Within rev-vdW-DF2, C2H5 adsorbed on a Ru(0001) slab already carrying 3.1 Me-amd per nm² (1.59 nm² cell, Me-amd: N,N'-dimethylacetamidinate) (remark: this method missed its lab check on clean surfaces) is found to have a formation energy with CH4(g) and H2(g) as reference states of 1.45 eV.
CHOH on Al/Cu-terminated θ-CuAl2(101) was studied in rev-vdW-DF2 (remark: this method missed its lab check), where its reaction energy to form it from the gases CH4, H2O and H2 equals 1.81 eV.